{"formula": "NbOBr₂", "sg": "C2", "case": "two-dimensional structure, 1L nanosheet", "xc": "mTASK", "calculated energy gap [eV]": 1.5}
{"formula": "Ta₄Co₅", "case": "slab cut parallel to the (100) plane, thickness ≈ 12 Å, indexed as {110} in the underlying cubic cell", "xc": "HSE06", "DOS near E_F (about ±0.2 eV) [states/eV per atom]": 0.488}
{"formula": "Pb₃SSe₂", "sg": "C2/c", "case": "(010) surface plane, 6.4 Å slab", "xc": "r²SCAN", "surface energy per unit area [J/m2]": 0.6}
{"formula": "Y₂CN₂O₂", "sg": "P-3m1", "case": "Se_N, 1-in-18 replacement", "xc": "r²SCAN", "calculated largest spacing between adjacent energy levels near the Fermi level [eV]": 3.529, "calculated ε(lowest unoccupied) − ε(highest occupied) [eV]": 0.000}
{"formula": "ZrNiIr", "sg": "Imma", "xc": "LDA", "DOS near E_F (about ±0.4 eV) [states/eV per atom]": 1.014}
{"formula": "Cs₂PoBr₆", "sg": "Fm-3m", "case": "Al_Po, 1-in-4 replacement", "xc": "LDA", "calculated largest spacing between adjacent energy levels near the Fermi level [eV]": 1.867, "calculated ε(lowest unoccupied) − ε(highest occupied) [eV]": 0.000}
{"formula": "Fe₂P₂O₇", "sg": "C2/m", "case": "(010) surface plane, 11.9 Å slab", "xc": "optPBE-vdW", "remark": "doubtful: it includes the strain energy of another functional's geometry", "surface energy per unit area [J/m2]": 0.6}
{"formula": "CrNbCN", "sg": "R3m", "case": "(11-20) surface, 9.2 Å film", "xc": "r²SCAN", "remark": "doubtful", "E_vac − E_F [eV]": 4.0}
{"formula": "Cu₅Si₂S₇", "sg": "C2", "case": "neutral Nᵢ, 28-atom host supercell", "xc": "HSE06", "DOS near E_F (about ±0.4 eV) [states/eV per atom]": 0.237}
{"formula": "Cd2Hg3Se2S3", "sg": "Cm", "xc": "HSE06", "calculated energy gap [eV]": 0.4}
{"formula": "AgAu2I4", "sg": "C2", "xc": "HSE06", "calculated energy gap [eV]": 0.0}
{"formula": "Ge₄S₆TeSe", "case": "two-dimensional structure", "xc": "TASK", "remark": "doubtful", "E_vac − E_F [eV]": 5.2}